Simulation summary

When Sr2Pt4AgZn3 (space group P-4m2) is calculated with DFT (r2SCAN), the unscreened plasma frequency is 3.75 eV, the root mean square (RMS) electron velocity on the Fermi surface is 7.53 ×10⁵ m/s, the ρ0λ product is 27.4 ×10⁻¹⁶ Ω m², the minimum plasma frequency is 3.43 eV, the ωp,max is 3.90 eV and the resistivity scaling figure of merit ρλ for the best axis is 25.9 ×10⁻¹⁶ Ω m².

We ran r²SCAN+rVV10 on NpTe (space group Pm-3m, #221) and found that its unscreened plasma frequency is 2.78 eV, its root mean square (RMS) electron velocity on the Fermi surface is 4.89 ×10⁵ m/s, its ρ0λ product is 31.9 ×10⁻¹⁶ Ω m² and its transport spin polarization Pt is 48 %.

When VNi3Al2 (space group P4/mmm) is calculated with DFT (r2SCAN), the unscreened plasma frequency is 3.53 eV, the root mean square (RMS) electron velocity on the Fermi surface is 3.34 ×10⁵ m/s, the ρ0λ product is 14.4 ×10⁻¹⁶ Ω m², the minimum plasma frequency is 2.47 eV, the ωp,max is 3.96 eV and the resistivity scaling figure of merit ρλ for the best axis is 11.6 ×10⁻¹⁶ Ω m².

We ran DFT (r2SCAN) on Ni2CoSi (space group P4/mmm, #123) and found that its unscreened plasma frequency is 1.46 eV, its root mean square (RMS) electron velocity on the Fermi surface is 1.67 ×10⁵ m/s, its ρ0λ product is 46.8 ×10⁻¹⁶ Ω m², its minimum plasma frequency is 0.68 eV, its ωp,max is 1.72 eV and its resistivity scaling figure of merit ρλ for the best axis is 33.6 ×10⁻¹⁶ Ω m².

We ran DFT (r2SCAN) on La5TaN6 (space group C2/m) and found that its unscreened plasma frequency is 3.54 eV, its root mean square (RMS) electron velocity on the Fermi surface is 5.65 ×10⁵ m/s, its ρ0λ product is 22.9 ×10⁻¹⁶ Ω m², its minimum plasma frequency is 3.30 eV, its ωp,max is 3.87 eV and its resistivity scaling figure of merit ρλ for the best axis is 19.9 ×10⁻¹⁶ Ω m².

We ran DFT (r2SCAN) on Ni2Pt2Cu (space group Immm, #71) and found that its unscreened plasma frequency is 5.11 eV, its root mean square (RMS) electron velocity on the Fermi surface is 3.99 ×10⁵ m/s, its ρ0λ product is 10.1 ×10⁻¹⁶ Ω m², its minimum plasma frequency is 4.48 eV, its ωp,max is 5.78 eV and its resistivity scaling figure of merit ρλ for the best axis is 8.19 ×10⁻¹⁶ Ω m².

We ran DFT (r2SCAN) on MoNiP (space group Pnma) and found that its unscreened plasma frequency is 3.14 eV, its root mean square (RMS) electron velocity on the Fermi surface is 2.57 ×10⁵ m/s, its ρ0λ product is 13.4 ×10⁻¹⁶ Ω m², its minimum plasma frequency is 3.04 eV, its ωp,max is 3.21 eV and its resistivity scaling figure of merit ρλ for the best axis is 12.4 ×10⁻¹⁶ Ω m².

We ran DFT (r2SCAN) on YSc3Al4 (space group Pmma, #51) and found that its unscreened plasma frequency is 2.83 eV, its root mean square (RMS) electron velocity on the Fermi surface is 3.35 ×10⁵ m/s, its ρ0λ product is 22.4 ×10⁻¹⁶ Ω m², its minimum plasma frequency is 2.69 eV, its ωp,max is 3.06 eV and its resistivity scaling figure of merit ρλ for the best axis is 20.7 ×10⁻¹⁶ Ω m².

When Ca2AgGe (space group P4/mmm, #123) is calculated with DFT (r2SCAN), the unscreened plasma frequency is 3.77 eV, the root mean square (RMS) electron velocity on the Fermi surface is 5.68 ×10⁵ m/s, the ρ0λ product is 22.8 ×10⁻¹⁶ Ω m², the minimum plasma frequency is 2.60 eV, the ωp,max is 5.40 eV and the resistivity scaling figure of merit ρλ for the best axis is 13.7 ×10⁻¹⁶ Ω m².

We ran DFT (r2SCAN) on Zr8Sn4CN3 (space group P-3m1, #164) and found that its unscreened plasma frequency is 4.91 eV, its root mean square (RMS) electron velocity on the Fermi surface is 6.59 ×10⁵ m/s, its ρ0λ product is 14.3 ×10⁻¹⁶ Ω m², its minimum plasma frequency is 2.31 eV, its ωp,max is 5.78 eV and its resistivity scaling figure of merit ρλ for the best axis is 10.5 ×10⁻¹⁶ Ω m².

We ran DFT (r2SCAN) on Sr2Ni5Ge4 (space group C2/m, #12) and found that its unscreened plasma frequency is 3.12 eV, its root mean square (RMS) electron velocity on the Fermi surface is 3.66 ×10⁵ m/s, its ρ0λ product is 20.3 ×10⁻¹⁶ Ω m², its minimum plasma frequency is 1.93 eV, its ωp,max is 4.15 eV and its resistivity scaling figure of merit ρλ for the best axis is 12.0 ×10⁻¹⁶ Ω m².

We ran r²SCAN+rVV10 on Cs5BaBr6 (space group C2/m) and found that its unscreened plasma frequency is 1.68 eV, its root mean square (RMS) electron velocity on the Fermi surface is 3.67 ×10⁵ m/s, its ρ0λ product is 67.8 ×10⁻¹⁶ Ω m², its minimum plasma frequency is 1.32 eV, its ωp,max is 2.05 eV and its resistivity scaling figure of merit ρλ for the best axis is 47.6 ×10⁻¹⁶ Ω m².